First-principles data

When the reaction HCOOH* → HCO* + OH* on Ir(111) precovered with 1.9 (MeCp) per nm² (1.61 nm² surface supercell) is calculated with rev-vdW-DF2 (remark: not checked against measurements), the reaction energy (each species adsorbed separately) is -0.01 eV.
We ran DFT-HSE06 on In_Hf in HfO2 in Pca21 (charge +1, spin 1, about C1 symmetry, nucleus: Hf with 7 O at 2.04 to 2.21 Å, 2.18 Å from the atom with the most spin) (remark: a lower, rearranged state exists; the electron may be partly the host's own) and found that its net spin on the atom (in its Voronoi cell) is -0.016 electrons, its net s spin on the atom (in its PAW sphere) is -0.001 electrons, its net p spin on the atom (in its PAW sphere) is -0.001 electrons and its net d spin on the atom (in its PAW sphere) is -0.016 electrons.
We ran HSE06 on r2SCAN geometries on a Zn atom (bonded to 4 O; 3.67 Å from the defect) at interstitial H (charge -1; as H on metal; nearest metals Zn at 1.6 Å, Zn at 1.6 Å, Zn at 2.6 Å, Zn at 2.7 Å and Zn at 2.9 Å) in amorphous In-Zn-O with In:Zn = 1:5 (remark: such values missed their lab check; a learned potential made the glass; the structure isn't a minimum in HSE06; usually not the lowest form at this charge; includes a lasting rearrangement of the glass) and found that its quadrupole coupling C_Q of ⁶⁷Zn is 31.2 MHz.
When gaseous Cr(CO)3(SMe2) (name: tricarbonyl(dimethyl sulfide)chromium) is calculated with ωB97M-V//ωB97X-D3(BJ) (remark: not checked against measurements), the adiabatic electron affinity is 0.84 eV.
When the protolytic elimination of CH3OH from Si(OCH3)4 + CH3SH to form Si(OCH3)3(SCH3) in the gas phase is calculated with transition-state theory with Eckart tunneling on PW6B95-D3(BJ)//ωB97X-D3(BJ) (remark: the same calculation in ωB97M-V missed its lab check on rates), the log10 of the rate constant in cm³ molecule⁻¹ s⁻¹ (100 °C, high-pressure limit) is -33.2, the log10 of the rate constant in cm³ molecule⁻¹ s⁻¹ (200 °C, high-pressure limit) is -29.4, the log10 of the rate constant in cm³ molecule⁻¹ s⁻¹ (300 °C, high-pressure limit) is -26.8 and the log10 of the rate constant in cm³ molecule⁻¹ s⁻¹ (400 °C, high-pressure limit) is -25.0.
We ran DFT-PBEsol on the band of the rock of CH3 bonded to Mo and Si (mixed with the rock of CH3 bonded to Si; the highest in wavenumber of 3 such; one mode per cell) at the reacting site after the step SiMe3(NMe2) → SiMe3* + NMe2* on bare Mo(110) (1.1 nm² cell) (remark: such values missed their lab check in r2SCAN+rVV10; the product may have lower forms) and found that its harmonic wavenumber is 828 cm-1.
We ran RPBE//rev-vdW-DF2 on the surface step Ru(acac)3* → Ru(acac)2* + acac* on a slab of Ru(10-15) carrying 5.9 preadsorbed CO per nm² (1.69 nm² cell, acac: acetylacetonate) (remark: the reactant is unbound in this method, so this means little) and found that its activation barrier from the adsorbed reactant is 0.18 eV.
We ran DFT-r2SCAN on an O atom (bonded to 3 Ga; 2.70 Å from the defect) at an O vacancy holding two H (charge 0; as two H on metals; the missing O was bonded to 3 Ga; nearest metals Ga at 1.9 Å, Ga at 2.0 Å, Ga at 2.1 Å, Ga at 3.7 Å and Ga at 3.9 Å) in amorphous In-Ga oxide (In:Ga = 1:5) (remark: such values missed their lab check; a learned potential made the glass) and found that its quadrupole coupling C_Q of ¹⁷O is 6.00 MHz and its field-gradient asymmetry η is 0.33.
When Tc_Zr in monoclinic ZrO2 (q = -1, S = 1, approximate C1 symmetry) is calculated with DD-PBE0 on HSE06 geometries, the net spin on all the O atoms is 0.28 electrons, the net spin on all the Tc atoms is 1.69 electrons and the net spin on all the Zr atoms is 0.03 electrons.
When the etch step (*Si)2(*SiBr)SiBr + H(g) → (*Si)(*SiBr)SiHBr + *Si• (H• breaking the Si-Si back bond) on Br-terminated Si(100)-(2×1), one Br per dimer atom (surface unit cell of 1.18 nm²) is calculated with r2SCAN+rVV10 (remark: the saddle may be that of another motion), the zero-point correction to the activation barrier (from the adsorbed state) is 0.01 eV and the zero-point correction to the transition-state energy (relative to the separated reactants) is 0.04 eV.
When a bilayer of H-MoSeTe (Se-Mo-Te from the bottom) midway between AbA BaB and AbA CbC stacking (bottom-up stacking notation, uppercase anions) is calculated with r2SCAN+rVV10 (remark: not checked against measurements), the energy relative to AbA BaB stacking is 27.23 meV per unit cell, the interlayer spacing between the facing atomic planes is 3.538 Å and the electrostatic potential step (vacuum above minus below) is 1425.4 mV.
When gaseous SiMe2(OMe)2 (name: dimethoxydimethylsilane) is calculated with binary-encounter-Bethe (BEB) theory on G0W0 levels//ωB97X-D3(BJ) (remark: this method missed its lab check), the peak total electron-impact ionization cross section is 18.8 Å².
When Fe on Hf's site in HfZrO4 in Pc (polar orthorhombic phase, Hf and Zr in alternate (001) planes, charge +1, spin 5/2, about C1 symmetry, nucleus: O with 1 Fe at 2.07 Å, 1 Hf at 2.09 Å and 2 Zr at 2.11 to 2.25 Å, 2.07 Å from the atom with the most spin) is calculated with DFT-HSE06 (remark: a lower, rearranged state exists), the principal ¹⁷O hyperfine value (smallest in size) is -6.96 MHz, the principal ¹⁷O hyperfine value (middle in size) is -7.90 MHz, the principal ¹⁷O hyperfine value (largest in size) is -20.6 MHz and the core-polarization part of the isotropic ¹⁷O hyperfine coupling is 3.61 MHz.
When amorphous Ta2O5 with one added Ir atom (q = +2, EF = Eg/2 above the VBM, average of the lowest-energy sites of all cells) is calculated with DFT-r2SCAN (remark: not checked against measurements; a learned potential made the glass), the solution energy (against bulk Ir) is 2.24 eV and the solution energy (against a free Ir atom) is -4.86 eV.
When a free-standing 0.89 nm thick (100) film of TaC in Fm-3m (4 atomic layers thick, [011] transport direction, T = 300 K) is calculated with PBEsol + non-self-consistent spin-orbit coupling on rescaled r2SCAN geometries (remark: not checked against measurements), the ballistic conductance per width (Fermi level shifted by -0.2 eV) is 10.3 G₀/nm, the ballistic conductance per width (Fermi level shifted by -0.1 eV) is 11.2 G₀/nm, the ballistic conductance per width (Fermi level shifted by +0.1 eV) is 11.7 G₀/nm and the ballistic conductance per width (Fermi level shifted by +0.2 eV) is 11.9 G₀/nm.
When an O atom (bonded to 2 Ga and 1 Zn; 3.39 Å from the defect) at interstitial H (charge -1; as H on metal; nearest metals Ga at 1.6 Å, Zn at 2.5 Å, Zn at 3.0 Å, Zn at 3.1 Å and Zn at 3.2 Å) in amorphous Ga-Zn-O with Ga:Zn = 2:1 is calculated with HSE06 on r2SCAN geometries (remark: such values missed their lab check; a learned potential made the glass; usually not the lowest form at this charge), the quadrupole coupling C_Q of ¹⁷O is 5.18 MHz.